Simulation summary

With PBEsol on r2SCAN+rVV10 geometries, we obtain for a shorted metal-ferroelectric-metal structure of Pca2_1 Hf0.5Zr0.5O2(001) with W(110) as top and bottom electrodes (8 cation layers thick, ordered cation sublattice, bcc W matched to the film's in-plane cell, single-domain model with abrupt interfaces, polarization taken relative to cubic fluorite, Ru-substituted first electrode plane at the top interface, polarization pointing toward that interface) (remark: the same calculation in HSE06 missed its lab check; an electrode reconstructed) an electron Schottky barrier height with polarization pointing away from the interface of 1.36 eV, a φ_Bn at the interface where P points from the film into the electrode of 2.18 eV, a p-type Schottky barrier with polarisation pointing away from the interface of 2.71 eV and a hole barrier height for polarization directed toward the interface of 1.88 eV.